First-principles data

We ran PBEsol on HSE06 geometries on a P atom occupying an Al lattice site (P_Al) in α-Al2O3 in R-3c (charge -3, spin 1/2, about C1 symmetry, nucleus: Al with 6 O at 1.83 to 1.98 Å, 4.49 Å from the atom with the most spin) (remark: this charge is never the stable one) and found that its e²qQ/h of ²⁷Al is -2.74 MHz and its N↑ − N↓ in the atom's Voronoi cell is 0.006 electrons. We ran ωB97M-V/C-PCM//B3LYP-D4 on the H2SO4-induced splitting of the Si–N bond in a water-solvated silicon nitride cluster (Si(NHSiH3)3-NH2) (with 3 extra water molecules treated explicitly, 1 mol L⁻¹ preassembled etchant, via an associative pathway) (remark: this method missed its lab check; in ωB97M-V/SMD it lies below a neighboring minimum, so is no barrier from that side) and found that its relative Gibbs energy of TS1 (Si-O bond forming and H transfer, 25 °C, separated reactants taken as zero) is -21.0 kJ mol⁻¹. When a vacancy on the In sublattice (V_In) in cubic In2O3 (charge -2, spin 1/2, on the In site with 6 O at a mean 2.19 Å, about C1 symmetry, nucleus: O with 4 In at 2.17 to 2.26 Å, 2.73 Å from the atom with the most spin) is calculated with HSE06 hybrid DFT (remark: this charge is never the stable one), the atomic p spin population ρ_p (PAW sphere) is 0.044 electrons. When the Mg–Sb pair (neutral atoms, isolated) (lowest electronic state located, positive if the negative end points away from Sb) is calculated with scalar-relativistic r2SCAN, the dipole moment at R = 1.2 Å is -1.78 D, the dipole moment at R = 1.3 Å is -2.08 D, the dipole moment at R = 1.4 Å is -2.42 D, the dipole moment at R = 1.5 Å is -2.81 D, the dipole moment at R = 1.6 Å is -2.41 D and the dipole moment at R = 1.8 Å is -3.30 D. When Mo(NO)* → Mo* + NO* on the Mo(321) surface is calculated with harmonic transition-state theory on r2SCAN+rVV10//rev-vdW-DF2 (remark: the same calculation in rev-vdW-DF2 missed its lab check on barriers), the log10 of the reverse rate constant in s⁻¹ at 300 °C, per site at unit coverages is 9.7. We ran RPBE//rev-vdW-DF2 on SiFI3* → SiFI2* + I* on the Si-terminated Mo3Si(110) surface (remark: the barrier may be too low, as DFT didn't follow the whole path) and found that its forward barrier E_a,fwd, referenced to the adsorbed reactant is 0.17 eV and its E_TS relative to the gas-phase reactant is -0.62 eV. We ran r2SCAN+rVV10 on Mg-doped, O-deficient tetragonal HfO2 (P42/nmc) with Mg on 3.12% of cation sites and compensating vacancies on 1.56% of O sites (0 GPa, Hf31MgO63 quasirandom supercell, single configuration) and found that its average effective coordination number of Mg is 4.8, its average bond distance of Mg to its bonded neighbors is 2.074 Å, its average effective coordination number of Hf is 6.6, its average bond distance of Hf to its bonded neighbors is 2.132 Å, its average effective coordination number of O is 3.3 and its average bond distance of O to its bonded neighbors is 2.132 Å. We ran LAK + defect scattering theory on a Cd substitutional (Cd_Ta) in Ta in Im-3m and found that its dρ_0/dc (c → 0) is 6.41 μΩ cm per at.%. We ran HSE06 ΔSCF on r2SCAN+rVV10 geometries on a surface O atom (bonded to 2 Sn, and to Mo of the adsorbate; level with the adsorbate-free surface's top heavy atom) beside the adsorbed product of the step MoO2Cl2 → MoO2Cl* + Cl* on clean rutile SnO2(110) surface (areal coverage of 0.78 per square nanometer) (remark: its lab check passed, but had no case like this; the product may have lower forms) and found that its oxygen 1s ionisation energy referred to the adsorbate-free surface's vacuum level after calibration against a single measured line is 536.81 eV and its O 1s chemical shift referenced to the substrate's own O 1s line is -0.20 eV. We ran ωB97M-V/SMD//B3LYP-D4 on the aqueous cleavage of the Si-N bond of Si(OH)3-N(SiH3)2 (a cluster model of silicon nitride) by HF2⁻ (3 further explicit waters, etchant at 1 mol/L, associative path) (remark: this method missed its lab check; ωB97M-V's Si-N barriers are far below those from measured etch rates) and found that its ΔG‡ at 25 °C (maximum rise in G from the reactants or any prior minimum) is 66.1 kJ mol⁻¹, its log10 k (Eyring, per bond, k in s⁻¹, 25 °C, 1 M etchant) is 1.2 and its log_10 of the per-bond second-order Eyring rate constant (M⁻¹ s⁻¹) at 25 °C in the dilute limit is 1.2. We ran r2SCAN + Boltzmann transport with a constant mean free path on intermetallic Nb3Rh in Pm-3n (structure optimized with r2SCAN) (remark: not checked against measurements) and found that its orbital magnetoresistance with the field perpendicular to the current (three-axis average, field × mean free path = 100 T nm) is 1.7 %, its orbital magnetoresistance with the field perpendicular to the current (three-axis average, field × mean free path = 1000 T nm) is 29 %, its orbital Δρ_∥/ρ_0 averaged over three axes at Bℓ = 100 T·nm is 0.89 % and its orbital Δρ_∥/ρ_0 averaged over three axes at Bℓ = 1000 T·nm is 7.7 %. We ran LAK on r2SCAN geometries on an O atom (neighbours Ga at 1.89 Å (which has 4 O), In at 2.14 Å (6 O), Ga at 2.18 Å (5 O), In at 2.37 Å (6 O); 2.63 Å from the defect) at interstitial H (charge -1; as H on metal; nearest metals Ga at 1.8 Å, In at 2.0 Å, In at 2.7 Å, In at 3.1 Å and In at 3.4 Å) in a-In-Ga-O (cation ratio In:Ga = 1:1) (remark: such values missed their lab check; a learned potential made the glass; usually not the lowest form at this charge; includes a lasting rearrangement of the glass) and found that its ¹⁷O quadrupolar coupling constant C_Q is 1.69 MHz and its η_Q is 0.63. When a Bi atom occupying an In lattice site (Bi_In) in indium phosphide InP (charge state 0, defect concentration 1×10²⁰ cm⁻³, T = 300 K, within the RTA) is calculated with PBEsol (partly with r2SCAN force constants) + T-matrix and Boltzmann transport (remark: the same calculation in r2SCAN missed its lab check; from a small supercell, whose images affect the defect strongly), the phonon frequency at 50% cumulative lattice thermal conductivity is 1.0 THz and the MFP at the 50% point of the phonon thermal conductivity accumulation function is 150 nm. We ran scalar-relativistic r2SCAN on the Br–Bi pair (neutral atoms, isolated) (lowest state identified, spin-unrestricted SCF) and found that its N↑ − N↓ at 1.4 Å separation is 2, its N↑ − N↓ at 1.5 Å separation is 2, its N↑ − N↓ at 1.6 Å separation is 2, its N↑ − N↓ at 1.8 Å separation is 2, its N↑ − N↓ at 2 Å separation is 2 and its N↑ − N↓ at 2.2 Å separation is 2. When the gas-phase dissociative electron attachment e⁻ + PtMe3(OH) → PtMe2(OH) + CH3⁻ is calculated with CCSD(T)//ωB97X-D3(BJ) (remark: not checked against measurements), the E_th (thermochemical, 0 K) is 2.15 eV. We ran rev-vdW-DF2 on an ordered monolayer of the thiol C8H18S (R-SH → RS* + ½ H2, R = octyl) on clean TiN(100) (packing density 3.2 molecules/nm², 2 per supercell) (remark: this kind of calculation missed its lab check; such tilts were far too large) and found that its mean tilt angle θ of the tails relative to the surface normal is 55 deg.